Calculated properties

crystal	system	functional	remark	relative energy ΔE of the reactant complex (free gas + empty glass = 0) [eV]
phosphorus-doped oxide (PSG) with 1 P per 8 Si (Si₃₂P₄O₇₄ cell)	reaction P=O + H2O → P(OH)-OH of one molecule with one P=O bond, at one 1.46 Å bond picked as typical, with the attacked P bonded to 4 O, and the double bond's O to 1 P	rev-vdW-DF2 on r²SCAN+rVV10 geometries	not checked against measurements; the glass is a bond-switching model	-0.57
amorphous fluorinated silicon oxide (SiOF) with 7 at.% fluorine (simulation cell Si₃₆F₈O₆₈)	reaction Si-F + H2O → Si-OH + HF of one molecule with one Si-F bond, attack at a single representative 1.58 Å bond, on a four-coordinate Si with F at 1.58 Å and O at 1.60, 1.61 and 1.61 Å, departing F bound to 1 Si	r²SCAN on r²SCAN+rVV10 geometries	not checked against measurements; the glass is a bond-switching model	0.13
amorphous SiN:H network in which H makes up 20% of the atoms (Si₄₄N₆₂H₂₆ cell)	reaction Si-H + H2 → Si-H + H2 of one molecule with one Si-H bond, local environment of one 1.47 Å bond selected for low product-state energy: target Si linked to 1 H and 3 N, outgoing H to 1 Si	r²SCAN on r²SCAN+rVV10 geometries	not checked against measurements; the glass is a bond-switching model	-0.06
amorphous-phase Si₂N₂O	reaction Si-O + HBr → Si-Br + H-O of one molecule with one Si-O bond, for one representative 1.64 Å Si–O bond, attacked Si coordinated by 1 O and 3 N, leaving O by 2 Si, Si–O–Si angle 126°	r²SCAN on r²SCAN+rVV10 geometries	not checked against measurements; a learned potential made the glass	0.69
amorphous hydrogenated silicon carbonitride (a-SiCN:H) containing 39 at.% hydrogen (Si₃₆N₂₂C₂₈H₅₄ model)	reaction Si-C + H2S → Si-SH + H-C of one molecule with one Si-C bond, one typical scissile bond of 1.85 Å, first coordination shell of the attacked Si: 1 H, 1 N, 2 C, of the leaving C: 1 H, 3 Si at 106°, 110° and 116° from the bond	rev-vdW-DF2 on r²SCAN+rVV10 geometries	not checked against measurements; the glass is a bond-switching model	-0.19
organosilicate glass (SiCOH) with one methyl group to each Si (modelled as Si22C22O33H66)	reaction Si-O + HBr → Si-Br + H-O of one molecule with one Si-O bond, at one 1.64 Å bond picked for a low transition state, with the attacked Si bonded to O at 1.61, O at 1.64, O at 1.64 and C at 1.84 Å, and the leaving O to 2 Si at an angle of 127° to the bond	rev-vdW-DF2 on r²SCAN+rVV10 geometries	not checked against measurements; the glass is a bond-switching model	-0.50
a-Si:H with 10 at.% H (H₁₂Si₁₀₈ model)	reaction Si-H + H2 → Si-H + H2 of one molecule with one Si-H bond, at one 1.5 Å bond picked for a low product, with the attacked Si bonded to 1 H and 3 Si, and the leaving H to 1 Si	rev-vdW-DF2 on r²SCAN+rVV10 geometries	not checked against measurements; a learned potential made the glass; some cells of the glass have a lower form; counted from a lower form of the glass	-0.15
amorphous SiO2	reaction Si-O + H2S → Si-SH + H-O of one molecule with one Si-O bond, at one 1.64 Å bond picked for a low product, with the attacked Si bonded to 4 O, and the leaving O to 2 Si at an angle of 128° to the bond	r²SCAN on r²SCAN+rVV10 geometries	not checked against measurements; a learned potential made the glass	-0.07
non-crystalline SiOCN with 11 atom % H (represented by Si₄₀O₄₀N₁₈C₁₀H₁₄)	reaction Si-N + H2 → Si-H + H-N of one molecule with one Si-N bond, at one 1.74 Å bond picked for a low transition state, with the attacked Si bonded to 1 O, 1 N and 2 C, and the leaving N to 1 H and 2 Si at angles of 113° and 121° to the bond	PBE0-D3(BJ) on r²SCAN+rVV10 geometries	not checked against measurements; the glass is a bond-switching model	-0.15
organosilicate glass (SiCOH) with CH2 as a quarter of its bridges (modelled as Si32C16O48H32)	reaction Si-O + HBr → Si-Br + H-O of one molecule with one Si-O bond, at one 1.62 Å bond picked as typical, with the attacked Si bonded to 4 O, and the leaving O to 2 Si at an angle of 144° to the bond	r²SCAN+rVV10	not checked against measurements; the glass is a bond-switching model	0.23
OSG (SiCOH) with one methyl group per three Si atoms (modeled as Si₃₀C₁₀O₅₅H₃₀)	reaction Si-CH3 + HF → Si-F + CH4 of one molecule with one Si-CH3 bond, for one representative 1.83 Å Si–C bond, attacked Si coordinated by 3 O and 1 C, leaving C by 3 H and 1 Si, at 110°, 111° and 112° to the breaking bond	rev-vdW-DF2 on r²SCAN+rVV10 geometries	not checked against measurements; the glass is a bond-switching model	-0.42
amorphous Ta2O5	reaction Ta-O + NH3 → Ta-NH2 + H-O of one molecule with one Ta-O bond, at one 2.07 Å bond picked as typical, with the attacked Ta bonded to 6 O, and the leaving O to 3 Ta at angles of 106° and 106° to the bond	rev-vdW-DF2 on r²SCAN+rVV10 geometries	not checked against measurements; a learned potential made the glass; other bonds change too; the search is unsure in glasses with a metal	0.57
amorphous carbon-doped silicon oxide (SiCOH) with a methyl/Si molar ratio of two thirds (represented by Si₂₇C₁₈O₄₅H₅₄)	reaction Si-O + H2 → Si-H + H-O of one molecule with one Si-O bond, for one representative 1.64 Å Si–O bond, attacked Si coordinated by 3 O and 1 C, leaving O by 2 Si, Si–O–Si angle 134°	rev-vdW-DF2 on r²SCAN+rVV10 geometries	not checked against measurements; the glass is a bond-switching model	-0.10
amorphous silicon oxycarbide with 9% C and no H (modelled as Si42C10O64)	reaction Si-C + HF → Si-F + H-C of one molecule with one Si-C bond, at one 1.97 Å bond picked for a low transition state, with the attacked Si bonded to 2 O and 2 C, and the leaving C to 4 Si at angles of 84°, 104° and 129° to the bond	r²SCAN+rVV10	not checked against measurements; the glass is a bond-switching model	-0.56
amorphous SiO2 with one OH group to six Si (modelled as Si36O75H6)	reaction Si-OH + HF → Si-F + H2O of one molecule with one Si-OH bond, at one 1.6 Å bond picked for a low product, with the attacked Si bonded to 4 O, and the leaving O to 1 H and 1 Si at an angle of 118° to the bond	PBE0-D3(BJ) on r²SCAN+rVV10 geometries	not checked against measurements; the glass is a bond-switching model	-0.24
amorphous MgSiO3	reaction Mg-O + H2O → Mg-OH + H-O of one molecule with one Mg-O bond, at one 1.97 Å bond picked for a low transition state and for a low product, with the attacked Mg bonded to 4 O, and the leaving O to 1 Si and 2 Mg at angles of 91° and 141° to the bond	PBE0-D3(BJ) on r²SCAN+rVV10 geometries	not checked against measurements; a learned potential made the glass; other bonds change too; the search is unsure in glasses with a metal	-1.50
amorphous-phase HfSiO₄	reaction Si-O + H2O → Si-OH + H-O of one molecule with one Si-O bond, for cleavage of one typical Si–O bond of length 1.61 Å, Si center bound to 4 O, departing O bound to 1 Si and 2 Hf, angles at O of 96° and 159° to the bond	rev-vdW-DF2 on r²SCAN+rVV10 geometries	not checked against measurements; a learned potential made the glass; other bonds change too; the search is unsure in glasses with a metal	0.19
BPSG (Si₂₈B₆P₄O₇₅ model, Si:B:P = 14:3:2)	reaction P-O + H2 → P-H + H-O of one molecule with one P-O bond, for one 1.57 Å bond taken as typical, with O (linking 1 P and 1 Si at 128°) displaced from the attacked P (4-fold coordinated by O)	rev-vdW-DF2 on r²SCAN+rVV10 geometries	not checked against measurements; the glass is a bond-switching model	-0.07
amorphous HfAl2O5	reaction Al-O + H2O → Al-OH + H-O of one molecule with one Al-O bond, at one 1.71 Å bond picked for a low transition state, with the attacked Al bonded to 4 O, and the leaving O to 2 Al and 1 Hf at angles of 123° and 128° to the bond	PBE0-D3(BJ) on r²SCAN+rVV10 geometries	not checked against measurements; a learned potential made the glass; other bonds change too; the search is unsure in glasses with a metal	-0.39
amorphous-phase Zn₂SiO₄	reaction Si-O + H2O → Si-OH + H-O of one molecule with one Si-O bond, at one 1.62 Å bond chosen for a low-energy saddle point, where the Si under attack has 4 O neighbours and the leaving O has 1 Si and 2 Zn, its other bonds lying at 95° and 142° to this one	rev-vdW-DF2 on r²SCAN+rVV10 geometries	not checked against measurements; a learned potential made the glass; other bonds change too; the search is unsure in glasses with a metal; includes a lasting rearrangement of the glass	-0.48
amorphous-phase ZrSiO₄	reaction Si-O + H2O → Si-OH + H-O of one molecule with one Si-O bond, single site chosen for a low-energy product: bond length 1.62 Å, Si under attack bound to 4 O, departing O bound to 1 Si and 2 Zr with angles of 90° and 171° to that bond	r²SCAN on r²SCAN+rVV10 geometries	not checked against measurements; a learned potential made the glass; other bonds change too; the search is unsure in glasses with a metal	-0.52
hydrogenated amorphous silicon carbide (SiC:H) with 42% H (modelled as Si40C44H60)	reaction Si-H + HCl → Si-Cl + H2 of one molecule with one Si-H bond, at one 1.48 Å bond picked as typical, with the attacked Si bonded to H at 1.48, C at 1.85, C at 1.87 and C at 1.89 Å, and the leaving H to 1 Si	r²SCAN on r²SCAN+rVV10 geometries	not checked against measurements; the glass is a bond-switching model	0.34
non-crystalline SiBCN with 8 atom % H (represented by Si₂₈B₂₄N₅₄C₈H₁₀)	reaction Si-N + H2 → Si-H + H-N of one molecule with one Si-N bond, at one 1.9 Å bond picked for a low product, with the attacked Si bonded to 3 N and 1 C, and the leaving N to 1 B and 2 Si at angles of 103° and 154° to the bond	rev-vdW-DF2 on r²SCAN+rVV10 geometries	not checked against measurements; the glass is a bond-switching model; other bonds change too; this glass's gap and easiest reactions may be those of defects	1.47
amorphous-phase ZrO₂	reaction Zr-O + NH3 → Zr-NH2 + H-O of one molecule with one Zr-O bond, for one representative 2.02 Å Zr–O bond, attacked Zr coordinated by 7 O, leaving O by 3 Zr, at 107° and 145° to the breaking bond	PBE0-D3(BJ) on r²SCAN+rVV10 geometries	not checked against measurements; a learned potential made the glass; other bonds change too; the search is unsure in glasses with a metal	1.63